Simulation summary

Compound & Space group & System & Theory & Remark & Result \\
\hline
baddeleyite-type hafnium(IV) oxide & - & $\mathrm{W_{i}}$, charge +3, spin 1/2, about C1 symmetry, nucleus: O with 1 W at 2.08 Å and 3 Hf at 2.10 to 2.29 Å, 2.08 Å from the atom with the most spin & HSE & - & isotropic hyperfine parameter a for ¹⁷O -3.59 MHz; anisotropic ¹⁷O hyperfine coupling constant b (A∥ = a + 2b) -4.64 MHz; ¹⁷O nuclear quadrupole coupling e²Qq/h -3.39 MHz; EFG asymmetry (V$_{xx}$ − V$_{yy}$)/V$_{zz}$ 0.40; integrated spin magnetization in the atom's Voronoi volume 0.032 electrons; p-orbital spin population in the atom's PAW sphere 0.012 electrons \\
alpha-quartz silicon(IV) oxide & P3$_2$21 & $\mathrm{As_{Si}}$-$\mathrm{H_{i}}$ pair, charge -1, spin 1/2, about C1 symmetry, nucleus: O with 1 Si at 1.60 Å and 1 As at 1.87 Å, 1.87 Å from the atom with the most spin & PBEsol on HSE06 geometries & this charge is never the stable one & isotropic hyperfine parameter a for ¹⁷O 0.93 MHz; anisotropic ¹⁷O hyperfine coupling constant b (A∥ = a + 2b) -5.91 MHz; ¹⁷O nuclear quadrupole coupling e²Qq/h -5.97 MHz; integrated spin magnetization in the atom's Voronoi volume 0.037 electrons \\
sapphire (aluminum(III) oxide) & - & $\mathrm{Cu_{Al}}$, charge 0, spin 1, about C3 symmetry, nucleus: O with 4 Al at 1.85 to 1.98 Å, 4.18 Å from the atom with the most spin, mean of 3 alike & PBEsol on HSE06 geometries & - & isotropic hyperfine parameter a for ¹⁷O -1.90 MHz; anisotropic ¹⁷O hyperfine coupling constant b (A∥ = a + 2b) -1.16 MHz; ¹⁷O nuclear quadrupole coupling e²Qq/h 2.22 MHz; integrated spin magnetization in the atom's Voronoi volume 0.013 electrons \\